Calculated properties

According to DFT (r2SCAN), the (102) surface of Ir1 Ni2 Pt1 (space group P4/mmm) has a γ_surf of 2.08 J m⁻².
At the r2SCAN with the RPA's correction level, a neutral nitrogen vacancy in B4 C1 N3 Rb1 (space group Cmcm) shows a nitrogen vacancy energy E_vac with the random-phase approximation (RPA) correction of 7.18 eV.
According to DFT (r2SCAN), Cu1 Ni1 Zn2 (space group Fm3̄m) has a ρ_calc of 8.76 g cm⁻³, a ΔE vs. competing phases of 14 meV/atom, an atomization energy per atom of 3.03 eV/atom and a DOS at EF of 0.37 per eV per atom.
According to DFT (r2SCAN), the (101̄1) surface of Re3 Sc2 Ta1 (space group R3̄m) has a γ_surf of 2.77 J m⁻².